Simulation summary

Formula; Symmetry; Case; Method; Result; lab value
barium silver mercury antimonide (Ba2AgHg4Sb3); P-4m2, #115; -; r2SCAN; "density ρ 8.534 g cm⁻³; mean nearest-neighbour (NN) spacing 3.044 angstrom; a-axis lattice constant 5.379 angstrom; lattice parameter c 10.43 angstrom; mean distance between the Hg site and its first-shell neighbors 2.932 angstrom"; -
LaCoAlGa intermetallic; Cmc21, #36; -; PBEsol; "density ρ 6.769 g cm⁻³; a-axis lattice constant 4.166 angstrom; lattice parameter c 7.082 angstrom; mean bond length between the La site and its 13 nearest neighbours 3.158 angstrom"; -
YCO; C2/m, #12; -; PBEsol; "density ρ 4.676 g cm⁻³; mean nearest-neighbour (NN) spacing 1.902 angstrom; a-axis lattice constant 6.629 angstrom; unit-cell edge length b 3.656 angstrom; lattice parameter c 6.907 angstrom; conventional-cell β 97.18 degrees"; -
ordered In0.5Ga0.5B2; Immm, #71; -; r2SCAN; "density ρ 5.929 g cm⁻³; mean nearest-neighbour (NN) spacing 2.062 angstrom; a-axis lattice constant 3.109 angstrom; unit-cell edge length b 5.387 angstrom; lattice parameter c 7.619 angstrom; mean bond length between the In site and its 12 nearest neighbours 2.622 angstrom"; -
TaNbCo4Mo2; P-4m2; -; r2SCAN; "density ρ 10.91 g cm⁻³; mean nearest-neighbour (NN) spacing 2.580 angstrom; a-axis lattice constant 4.229 angstrom; lattice parameter c 5.969 angstrom; mean bond length between the Co site and its 8 nearest neighbours 2.588 angstrom"; -
K2Sn2O5; C2/m; -; r2SCAN; "density ρ 4.078 g cm⁻³; mean nearest-neighbour (NN) spacing 2.110 angstrom; a-axis lattice constant 11.83 angstrom; unit-cell edge length b 3.908 angstrom; lattice parameter c 7.033 angstrom; conventional-cell β 97.88 degrees"; -
RuPtAl2 intermetallic; Fmm2, #42; -; r2SCAN; "density ρ 10.68 g cm⁻³; mean nearest-neighbour (NN) spacing 2.576 angstrom; a-axis lattice constant 6.044 angstrom; unit-cell edge length b 12.10 angstrom; lattice parameter c 11.91 angstrom"; -
NbCoPtAl intermetallic; F-43m, #216; -; r2SCAN; "density ρ 10.48 g cm⁻³; mean nearest-neighbour (NN) spacing 2.679 angstrom; a-axis lattice constant 6.188 angstrom; mean bond length between the Nb site and its 8 nearest neighbours 2.679 angstrom"; -
VSTe; P2/m, #10; -; r2SCAN+rVV10; "density ρ 5.374 g cm⁻³; mean nearest-neighbour (NN) spacing 2.474 angstrom; a-axis lattice constant 5.992 angstrom; unit-cell edge length b 3.350 angstrom; lattice parameter c 6.524 angstrom; conventional-cell β 96.46 degrees"; -
ordered In0.625Ga0.375As; C2/m, #12; -; r2SCAN; "density ρ 6.699 g cm⁻³; mean nearest-neighbour (NN) spacing 2.718 angstrom; a-axis lattice constant 13.59 angstrom; unit-cell edge length b 7.868 angstrom; lattice parameter c 6.795 angstrom; conventional-cell β 109.3 degrees"; -
palladium platinum selenide (Pd4PtSe); C2/m, #12; -; PBEsol; "density ρ 12.92 g cm⁻³; mean nearest-neighbour (NN) spacing 2.546 angstrom; a-axis lattice constant 9.147 angstrom; unit-cell edge length b 4.338 angstrom; lattice parameter c 5.390 angstrom; conventional-cell β 122.8 degrees"; -
rhombohedral LaFeO3; -; +1% uniaxial strain along [11-20]; r2SCAN; "density ρ 6.568 g cm⁻³; mean nearest-neighbour (NN) spacing 2.090 angstrom; mean transverse strain ε_trans -0.248 %"; unstrained LaFeO3 (perovskite, Pnma): density 6.631 g/cm³ (from unit-cell volume)
thallium lead bromide (TlPbBr3); Pm-3m, #221; -; r2SCAN; "density ρ 5.330 g cm⁻³; mean nearest-neighbour (NN) spacing 3.181 angstrom; a-axis lattice constant 5.876 angstrom; smallest separation between any lead atom and another atom 2.938 angstrom"; -
AuCu4In intermetallic; Cmmm, #65; -; r2SCAN; "density ρ 11.21 g cm⁻³; mean nearest-neighbour (NN) spacing 2.548 angstrom; a-axis lattice constant 4.273 angstrom; unit-cell edge length b 9.181 angstrom; lattice parameter c 4.274 angstrom; mean bond length between the Cu site and its 12 nearest neighbours 2.727 angstrom"; -
La2PtBi2 intermetallic; P63/mmc, #194; -; r2SCAN; "density ρ 9.588 g cm⁻³; mean nearest-neighbour (NN) spacing 3.097 angstrom; a-axis lattice constant 4.723 angstrom; lattice parameter c 15.97 angstrom; mean distance between the Bi site and its first-shell neighbors 3.139 angstrom"; -
ordered CdS0.2Se0.6Te0.2; I4mm, #107; -; r2SCAN; "density ρ 6.688 g cm⁻³; mean nearest-neighbour (NN) spacing 2.756 angstrom; a-axis lattice constant 4.050 angstrom; lattice parameter c 29.02 angstrom; mean bond length between the Cd site and its 6 nearest neighbours 2.880 angstrom"; -